First-principles data

According to hybrid DFT (HSE06), Na3SbTe4 (Cmmm, #65) has a DOS near EF (about ±0.2 eV) of 0.192 states/eV per atom.
At the DFT (LDA) level, CuRuP (F-43m, #216) shows a DOS near EF (about ±0.2 eV) of 0.471 states/eV per atom and an avg. Fermi velocity vF of 6.293 10⁵ m/s.
At the rSCAN level, CdSe (Fm-3m, #225) (+5.4% shear deformation between [110] and [001]) (remark: doubtful: the average over energy may be far from the value at the Fermi level itself, and can even change the other way) shows a DOS near EF (about ±0.2 eV) of 0.146 states/eV per atom.
At the hybrid DFT (HSE06) level, Sn4GeSiC2 (Pm) shows a DOS near EF (about ±0.2 eV) of 0.142 states/eV per atom.
At the DFT-PBEsol level, CuW2Ta (Fm-3m, #225) (remark: doubtful) shows a DOS near EF (about ±0.2 eV) of 0.826 states/eV per atom.
At the r²SCAN+D3(BJ) level, TiHf2Se4Te2 (Cm, #8) shows a DOS near EF (about ±0.2 eV) of 0.199 states/eV per atom.
According to hybrid DFT (HSE06), Sc4P3S (Cmmm, #65) (ε_biax = -0.8% in the (100) plane) has a DOS near EF (about ±0.2 eV) of 0.176 states/eV per atom.
According to DFT-PBEsol, NiTi3S6 (R-3, #148) (ε_biax = +1.6% in the (0001) plane) has a DOS near EF (about ±0.2 eV) of 0.368 states/eV per atom, a strain energy per atom of 4.452 meV/atom and an average in-plane stress (tensile positive) of 2.916 GPa.